{"formula": "rock-salt CHf", "xc": "rVV10", "density of states within about 0.4 eV of the Fermi level [states/eV per atom]": 0.140}